DFT results

Compound; Symmetry; Case; measured; Functional; Remark; Result
KV3Sb5; P6/mmm; Ga substituting for Sb (6-fold site), 1 in 15; -; r²SCAN; -; "a 5.436 Å; c 9.201 Å; ⟨d⟩ from the doped site to its 6 NNs 2.710 Å; relative variation of the volume per atom -0.906 %"
Sc2Zn3Al(10-10) surface; P63/mmc; 9.1 Å thin film; -; rev-vdW-DF2; -; electronic DOS in a window of about ±0.2 eV centered on the Fermi energy 1.029 states/eV per atom
Ta5Co(100) surface; C2/m; 19.2 Å thin film; -; r²SCAN; doubtful: it includes the strain energy of another functional's geometry; surface formation energy 3.07 J m⁻²
LaCoBN; P4/nmm; -; -; PBEsol; -; lowest zone-centre optic mode frequency (negative when imaginary) 112.7 1/cm
LiFeTi2O6; R3; neutral O vacancy defect (site 2 of 2), 40 atoms per supercell, pure elements as reference; -; r²SCAN; not the ground state; E_f 4.20 eV
Cs2BaCd2O4; C2/m; (010) surface, 5.9 Å film; -; PBEsol; -; surface formation energy 0.43 J m⁻²
Y7Rh3; P63mc; -; a = 9.793, c = 6.196 Å (D10/2 (Th7Fe3 type)); r²SCAN; -; "a 9.813 Å; c 6.235 Å"
TlAuI6(010) surface; C2/m; 11.2 Å thin film; -; r²SCAN; -; CBM depth below vacuum 4.85 eV
MgScRhPd(110) surface; F-43m; 6.7 Å thin film; -; r²SCAN; -; surface formation energy 1.48 J m⁻²
B20 CoSi; P213; Hf substituting for Co, 1 in 16; -; r²SCAN; -; "a 4.452 Å; ⟨d⟩ from the doped site to its 13 NNs 2.642 Å; relative variation of the volume per atom 4.809 %"
AuAgIn4; P4/mmm; neutral Au-on-In antisite, 24-atom cell; -; r²SCAN; -; electronic DOS in a window of about ±0.4 eV centered on the Fermi energy 0.349 states/eV per atom
TaW3Se7Te; P3m1; Mo substituting for W (site 1 of 3), 8.33% Mo; -; r²SCAN+D3(BJ); doubtful: the cells may be in different spin or electronic states, so their differences needn't come from the stated change; electronic DOS in a window of about ±0.4 eV centered on the Fermi energy 0.189 states/eV per atom
Sc4P2SbAsO16; Immm; -; -; LDA; doubtful: it includes the strain energy of another functional's geometry; ΔHf -2.76 eV atom⁻¹
SrGeSe3; C2/m; neutral Ge-on-Sr antisite defect, 30 atoms per supercell, pure elements as reference; -; SevenNet-l3i5 (machine-learned potential); -; E_f 3.92 eV
HfVGa; P4/nmm; -; -; r²SCAN; -; ΔHf -0.42 eV atom⁻¹
orthorhombic gersdorffite (NiAsS); -; (010) face, 5.6 Å thin film; -; PBEsol; -; surface formation energy 0.86 J m⁻²
BaLaF5; P4/mmm; -; -; r²SCAN; -; atomic volume 15.5 Å³/atom
TaV2Co5; I4/mmm; (100) surface, 9.0 Å film; -; HSE06; -; electronic DOS in a window of about ±0.2 eV centered on the Fermi energy 0.630 states/eV per atom
K2Li2ZrTe4; C2; Hf at the Zr position, 1/4 substitution; -; MACE-MPA-0 (machine-learned potential); -; energy of substitution 0.07 eV
FeCoNi6; Cmcm; -; -; r²SCAN+rVV10; doubtful: it includes the strain energy of another functional's geometry; ΔHf -0.06 eV atom⁻¹
Ti2ZnN MAX phase; -; H at the N position, 1/8 substitution; -; PET-MAD-S 1.6 (machine-learned potential); -; energy of substitution 4.53 eV
BaPtNiAl5(010) surface; Imm2; 14.4 Å thin film; -; SevenNet-0 (machine-learned potential); -; surface formation energy 0.78 J m⁻²
BaMgO2(001) surface; Pnma; 6.0 Å thin film; -; HISS+SOC; -; CBM depth below vacuum 1.59 eV
Ta2Co5NiAl4; I4/mmm; -; -; MACE-MPA-0 (machine-learned potential); -; "transverse wave speed cT in a polycrystalline solid 2.991 km s⁻¹; elastic Debye temperature θD 428.5 K"
Cs2ZrSe3; Cmcm; neutral O interstitial, 24-atom cell, from the pure elements; -; MACE-MPA-0 (machine-learned potential); -; E_f -1.56 eV
Zr3ZnN; Cmcm; -; -; r²SCAN; -; electronic DOS in a window of about ±0.4 eV centered on the Fermi energy 0.620 states/eV per atom
ScPdCu; Cmcm; -; -; MACE-MPA-0 (machine-learned potential); -; "GH 37.75 GPa; VRH Young's modulus 100.5 GPa; isotropic Poisson ratio (VRH) 0.331; longitudinal sound speed in the polycrystalline material 4.575 km s⁻¹; transverse wave speed cT in a polycrystalline solid 2.301 km s⁻¹; elastic Debye temperature θD 300.6 K"
Hg3STe2(100) surface; Cmc21; 20.0 Å thin film; -; r²SCAN; -; "average distance from each atom to its closest neighbor 2.648 Å; separation of the film's two opposite outermost atomic planes 18.32 Å; minimum atomic pair distance r_min 2.527 Å"
Sr2Sb2Te; I4/mmm; -; -; MS0; doubtful: it includes the strain energy of another functional's geometry; ΔHf -1.10 eV atom⁻¹
Hf2Ge(101) surface; I4/mcm; 8.2 Å thin film; -; PBEsol; -; E_vac − EF 3.66 eV
Co2PtNi8(100) surface; C2/m; 6.1 Å thin film; -; HSE06; doubtful: the cells may be in different spin or electronic states, so their differences needn't come from the stated change; E_vac − EF 3.95 eV
PdAgF6; P-1; O at the F position (site 1 of 6), 1/36 substitution; -; HSE06; doubtful: the average over energy may be far from the value at the Fermi level itself, and can even change the other way; electronic DOS in a window of about ±0.4 eV centered on the Fermi energy 0.279 states/eV per atom